Computed values

Compound; Symmetry; Theory; ΔEf [eV per atom]
bismuth copper sulfide BiCu3S4; I-42m; r2SCAN; -0.29
La3Pd4Ga7; C2/m; r2SCAN; -0.79
sodium silver chloride NaAgCl4; P2_1/c; r²SCAN+rVV10; -1.02
Sc6IrAg5 intermetallic; Cmmm; r2SCAN; -0.42
LaScPd2Ge2; P-3m1; r2SCAN; -1.02
ScFe6Al6 intermetallic; Immm; r2SCAN; -0.34
SrRhBi2 intermetallic; Immm; r²SCAN+rVV10; -0.57
In3AsS3; Cm; r²SCAN+rVV10; -0.58
Th2Ag intermetallic; I4/mcm; r²SCAN+rVV10; -0.05
TaNi5Cu2 intermetallic; I4/mmm; r2SCAN; -0.15
InGeO3; P-31m; r2SCAN; -1.66
BYF; C2/m; r2SCAN; -4.43